1. ZrSiO4 (I41/amd, no. 141), H in an interstitial position paired with a P-on-Si substitution, charge -1, spin 1/2, about C1 symmetry, nucleus: Zr with 8 O at 2.20 to 2.36 Å, with the most spin: PBEsol on HSE06 geometries (remark: hardly checked against measurements for such a metal; this charge is never the stable one; the orbital term is left out, and may be large; the isotropic part lacks core polarization) Zr-91 spin-dipolar hyperfine constant A_dip (A∥ = A_iso + 2A_dip) 18.4 MHz